DFT results

At the PBE+U level, CoNi6O8 (I4/mmm) shows a max. atomic spin moment m_s of 1.750 Bohr magnetons.

According to DFT-PBEsol, SnSi2O6 (C2/c) ((100) biaxial strain, ε = +1%) has a strain-induced change in total energy of 1.421 meV per atom and an average in-plane normal stress (+ tensile, − compressive) of 2.183 GPa.